Calculated properties

Zn2Ni3O8(201) (C2/m, #12), half a plane of Ni termination above 2 O; r2SCAN+U; outward relaxation of surface Ni atoms relative to the slab center -0.25 Å